Calculated properties

Calculations on LaNiO₂ in No. 123 with r2SCAN+U yield an unscreened plasma frequency of 1.16 eV, a vF,rms of 2.32 ×10⁵ m/s, a ρ0 × λ of 97.7 ×10⁻¹⁶ Ω m², a smallest intraband plasma frequency of 0.54 eV, a largest principal plasma frequency of 1.85 eV and a ρλ along the most favorable axis of 37.1 ×10⁻¹⁶ Ω m².
Calculations on Sr₃In₃Sn in No. 12 with DFT-r2SCAN yield an unscreened plasma frequency of 1.85 eV, a vF,rms of 3.29 ×10⁵ m/s, a ρ0 × λ of 51.8 ×10⁻¹⁶ Ω m², a smallest intraband plasma frequency of 1.04 eV, a largest principal plasma frequency of 2.81 eV and a ρλ along the most favorable axis of 24.1 ×10⁻¹⁶ Ω m².
With DFT-r2SCAN, we obtain for Sr₅ZnGa₄ in No. 123 an unscreened plasma frequency of 4.76 eV, a vF,rms of 6.79 ×10⁵ m/s, a ρ0 × λ of 15.4 ×10⁻¹⁶ Ω m², a smallest intraband plasma frequency of 3.87 eV, a largest principal plasma frequency of 5.15 eV and a ρλ along the most favorable axis of 13.3 ×10⁻¹⁶ Ω m².
Calculations on ordered CaAg₂Ga₀.₅Al₁.₅ in No. 115 with DFT-r2SCAN yield an unscreened plasma frequency of 5.76 eV, a vF,rms of 7.65 ×10⁵ m/s, a ρ0 × λ of 11.9 ×10⁻¹⁶ Ω m², a smallest intraband plasma frequency of 4.25 eV, a largest principal plasma frequency of 6.39 eV and a ρλ along the most favorable axis of 9.65 ×10⁻¹⁶ Ω m².